DFT results

Calculations on OPdRb2Se (Imm2) (shear strain of +3.6% between the [010] and [001] directions) with r2SCAN meta-GGA yield a lowest ω_opt(Γ) (< 0 if imaginary) of 50.30 1/cm.